Computed values

## free-standing (101) slab of tetragonal (P42/nmc) HfO2 with 6 cation layers, indexed on a 3.6 × 3.6 × 5.2 Å cell, bare, doped with 1 Ce for Hf per 45 Å² cell, dopants in the second cation layer
r²SCAN+rVV10 results
remark: not checked against measurements; the doped film is only metastable
mean effective coordination number of Ce: 7.9
mean bond length of Ce: 2.305 Å
mean Bader charge of Ce: 2.40 e
mean change in the bond vectors far from the dopants: 0.02 Å